When a Si atom (bonded to 3 C and N) of intact adsorbed SiMe3(NMe2) on bare CoSi2(111), ending in a Si-Co-Si trilayer (coverage 0.91 per nm²) is calculated with r2SCAN ΔSCF on r2SCAN+rVV10 geometries (remark: its lab check passed, but had no case like this), the initial-state contribution to the Si 2p3/2 core-level shift relative to the substrate peak is 0.10 eV.